DFT results

formula & symmetry & system & method & remark & result & experiment \\
\hline
Mo on InGaAs2(110) & - & - & r²SCAN & - & interface energy 1.28 J/m² & - \\
PdCoO2(0001)/hexagonal La(0001) interface & - & - & r2SCAN+rVV10 & - & work of separation 5.38 J/m²; shortest distance across 2.25 Å; contact potential 4.50 eV & - \\
P4/mcc TaTe4(100) on P21/c HfO2(11-1) & - & - & r2SCAN+rVV10 & - & shortest distance across 3.12 Å; interface dipole -0.573 eV & - \\
Ta2GaC(0001) on a hexagonal BN(0001) substrate & - & - & r2SCAN+rVV10 with HSE06 band edges & this method failed a lab check: a barrier's change between two metals on one substrate & electron barrier 2.47 eV; hole barrier 3.05 eV & - \\
TmNi2RuBe2 & Cmmm, no. 65 & partner: Mg(0001) & r²SCAN & - & work of adhesion to Mg(0001) by r2SCAN 2.94 J/m²; wetting ratio with Mg(0001) by r2SCAN 2.41 & - \\
V2AlC(10-10)/tetragonal GeO2(110) interface, fit 2 & - & - & r2SCAN+rVV10 & - & shortest distance across 1.89 Å; interface dipole -1.25 eV & - \\
BiMgCdInO6 & R3 & - & r²SCAN & - & bulk modulus 150 GPa & - \\
In0.3125Ga0.6875As0.75Sb0.25/In0.375Al0.375Ga0.25As heterojunction, (001) orientation, at the in-plane lattice constant of InP & - & - & HSE06 with spin–orbit coupling & - & electron barrier from the first layer into the second 0.255 eV; hole barrier from the first layer into the second 0.421 eV; calculated first layer's gap 0.495 eV; calculated second layer's gap 1.17 eV & - \\
HoRh(110)/Rb2O(110) interface, fit 2 & - & - & r2SCAN+rVV10 & this method failed a lab check: work of separation & work of separation 1.59 J/m² & - \\
Cu2ZnSnS4(100) covered by GaAs(100) & - & - & r2SCAN+rVV10 with HSE06 band edges & - & valence offset (film less substrate) 0.372 eV; conduction offset (film less substrate) 0.348 eV & - \\
Tl6PbCd9Te6F14 & I-4m2, no. 119 & - & r2SCAN+rVV10 & - & energy of formation -1.62 eV/atom & - \\
monolayer InSe on Cu(111) & - & - & r2SCAN+rVV10 with HSE06 band edges & this method failed a lab check: a barrier's change between two contacts, against spectra & electron barrier 0.264 eV; hole barrier 2.15 eV & - \\
P63mc GaN(0001)A on P-3m1 CaMg2N2(0001), fit 2 & - & - & r2SCAN+rVV10 & - & work of separation 2.21 J/m²; shortest distance across 2.12 Å; interface dipole 1.65 eV & - \\
Ge/Si heterojunction, (001) orientation, at the in-plane lattice constant of Si0.1875Ge0.8125 & - & - & HSE06 with spin–orbit coupling & - & electron barrier from the first layer into the second -0.740 eV; hole barrier from the first layer into the second 0.619 eV; calculated first layer's gap 0.710 eV; calculated second layer's gap 0.589 eV & the interface of Si with Ge: conduction band offset 0.15 eV (in size, n-N isotype heterojunction, C-V intercept), valence band offset 0.4 eV (in size, (111) face, Si deposited on cleaved Ge(111), photoemission) \\
Ta3MoCo2B4 & Pmm2, no. 25 & - & r²SCAN & - & shear modulus 205 GPa; Young's modulus 500 GPa & - \\
Imma MgB7(011) on F-43m CdSe(110) & - & - & r2SCAN+rVV10 & - & work of separation 1.41 J/m²; shortest distance across 2.11 Å; interface dipole 0.940 eV & - \\
AuLa/a-HfO2 interface & - & - & r²SCAN & a learned potential made the glass; this method failed a lab check: effective work function on HfO₂ & effective work function 3.42 eV & - \\
R-3c LaAlO3(01-12) on Pca21 Bi2MoO6(100) & - & - & r2SCAN+rVV10 & - & shortest distance across 1.92 Å & - \\
CaAl4O7(100)/monoclinic Al2O3(100) interface & - & - & r2SCAN+rVV10 & - & work of separation 0.793 J/m²; shortest distance across 1.90 Å; interface dipole -0.906 eV & - \\
bilayer with Sb2Te2Se on top of MoSi2N4 & - & - & r2SCAN+rVV10 with HSE06 band edges & - & electron barrier from the lower sheet into the upper -0.818 eV & - \\
Fm-3m NaCl(110) on P63/mmc MoTe2(0001) & - & - & r2SCAN+rVV10 with HSE06 band edges & - & valence offset (film less substrate) -2.33 eV; conduction offset (film less substrate) 3.14 eV & - \\
CaP(10-10) covered by cubic La2O3(110) & - & - & r2SCAN+rVV10 with HSE06 band edges & - & valence offset (film less substrate) -2.74 eV; conduction offset (film less substrate) 1.14 eV & - \\
Ba3SnO(110)/PtO2(010) interface & - & - & r2SCAN+rVV10 & this method failed a lab check: work of separation & work of separation 3.06 J/m² & - \\
Pt3Hf/a-HfO2 interface & - & - & r²SCAN & a learned potential made the glass; this method failed a lab check: effective work function on HfO₂ & effective work function 4.51 eV & - \\
bilayer with PdS2 on top of HfSe2 & - & - & HSE06 with r2SCAN's spin-orbit shift & - & calculated lower sheet's gap 1.13 eV; calculated upper sheet's gap 2.21 eV & - \\
Zr2Si(101)/NaF(100) interface, fit 2 & - & - & r2SCAN+rVV10 & this method failed a lab check: work of separation & work of separation 0.744 J/m² & - \\
Pt(100)/MgAu(110) interface, fit 3 & - & - & r2SCAN+rVV10 & - & work of separation 3.80 J/m²; shortest distance across 2.61 Å; contact potential 1.68 eV & - \\
CaTiO3(010) covered by TiO2(112) [I41/amd] & - & - & r2SCAN+rVV10 with HSE06 band edges & - & valence offset (film less substrate) -0.0280 eV; conduction offset (film less substrate) -0.362 eV & - \\
Au(111)/LiOH(001) interface & - & - & r2SCAN+rVV10 & this method failed a lab check: work of separation & work of separation 0.394 J/m² & - \\
Ag2F(10-10)/MgBr2(0001) interface, fit 2 & - & - & r2SCAN+rVV10 & this method failed a lab check: work of separation & work of separation 0.356 J/m² & - \\
Mg deposited on BP(001) & - & - & r2SCAN with HSE06 band edges & this method failed a lab check: a barrier's change between two contacts on one III–V crystal; this method failed a lab check: a barrier's change between two nitrides or other such compounds on Si or Ge & electron barrier 0.646 eV; hole barrier 1.30 eV & - \\
P42/mnm ZnF2(100) on Fm-3m BaS(100), fit 2 & - & - & r2SCAN+rVV10 with HSE06 band edges & - & valence offset (film less substrate) -3.41 eV; conduction offset (film less substrate) -0.318 eV & - \\